Compound & Case & Method & Remark & Segregation energy from the fifth atomic layer to the second atomic layer (negative if favourable) [eV] \\
\hline
clean GaN(11-20) & neutral O atom on N's site, 1.14 nm² cell & HSE06-D3(BJ)//r²SCAN+rVV10 & r2SCAN+rVV10 missed its lab check; its electronic state is in doubt; may include the trapping of the dopant's carrier; the dopant has lost some of that site's bonds & -0.97 \\